Simulation summary

With rev-vdW-DF2, we obtain for the reaction Ni(CH2CHCH2)* → Ni* + CH2CHCH2* on Si-terminated NiSi2(111) (remark: this method puts whole depositions too far uphill) a reaction energy (each species adsorbed separately) of 0.27 eV.

With HSE06-D3(BJ)//r²SCAN+rVV10, we obtain for bis(tert-butylimido)bis(dimethylamido)molybdenum adsorbed on a full inhibitor layer of acetic acid (bound by AcOH + OH* → C2H3O2* + H2O; 3.4 per nm²) on OH-terminated amorphous SiO2 (4.1 OH nm⁻²) (slab cell with a surface area of 1.45 nm²) (remark: not checked against measurements; one patch of a glass that a learned potential made; the slab has a lower form) a molecular adsorption energy (negative if bound) of -0.93 eV.

With ωB97M-V/SMD//B3LYP-D4, we obtain for the first transition state in the aqueous cleavage of the Si-F bond of Si(OSiH3)2(OH)-F (a cluster model of fluorinated SiO2) by OH⁻ (3 further explicit waters, etchant at 1 mol/L, associative path; at this point: Si-O forms and 2 H transfers) a Si-F Wiberg bond order (bond to the leaving group) of 0.54, an intrinsic atomic orbital charge on the central Si of 1.93 e, an intrinsic atomic orbital charge on the leaving F of -0.62 e and a Si-O Wiberg bond order (forming bond) of 0.22.

Calculations on the reaction La* + pyridine(g) → La(py)* (py = pyridine) at a top La atom (originally bonded to 9 F) on LaF3(0001) (A = 1.33 nm² per surface cell) with r²SCAN+rVV10 (remark: not checked against measurements) yield a reaction energy of the ligand's uptake of -0.94 eV.